Simulation summary

HfTiMoNi in P4mm, (110) surface, 4.5 Å film by HISS+SOC -> calculated bandgap energy 0.00 eV
Ti3Rh2Au in P4/mmm, #123 by hybrid DFT (HSE06) -> N(E) within ~0.4 eV of EF 0.462 states/eV per atom, spin polarisation of the electronic states near the Fermi level 5.78 %, maximum atom-resolved spin moment 1.031 μ_B
Zr4C3P(11-20) surface in R-3m, #166, film 8.4 angstroms in thickness by DFT (r2SCAN) -> N(E) within ~0.2 eV of EF 0.283 states/eV per atom
Ba3Ag2Au2In2 in Cm by DFT (r2SCAN) -> density 7.722 g cm⁻³, average nearest-neighbor distance ⟨dNN⟩ 3.033 angstrom, a-axis length 12.38 angstrom, b 4.878 angstrom, length of lattice vector c 9.645 angstrom, cell angle beta (conventional cell) 112.5 degrees
Sr2Ag2In(0 1 0) surface in C2/c, #15, film 6.1 angstroms in thickness by HSE12s -> calculated bandgap energy 0.00 eV
InAs (indium arsenide) by DFT (r2SCAN) -> a-axis length 6.109 angstrom [measured: a = 6.058 Å (cubic)]
FePtNi(0 0 1) surface in C2, #5, film 10.6 angstroms in thickness by vdW-DF-cx (remark: doubtful: it includes the strain energy of another functional's geometry) -> specific surface energy 2.38 J m⁻²
MoNi2(11-20) surface in P6/mmm, #191, film 10.1 angstroms in thickness by hybrid DFT (HSE06) -> vacuum work function 4.79 eV
Pd7BiTe2(1 0 0) surface in I4/mmm, #139, film 8.7 angstroms in thickness by r²SCAN+SOC -> N(E) within ~0.2 eV of EF 0.483 states/eV per atom
Pb3CdSSe3 in P1, neutral H interstitial, 32-atom cell, from the pure elements by DFT-PBEsol -> formation enthalpy 1.08 eV
LaCr2Ge2C in P4/mmm, #123 by DFT-PBEsol -> V/N 14.8 Å³/atom
Mg2Cd4SeTe5 in Pmm2, neutral Cd vacancy (site 3 of 4), 24-atom cell by DFT (r2SCAN) -> mean outward NN displacement Δr around the defect -0.110 angstrom, greatest distance moved by any host atom 0.175 angstrom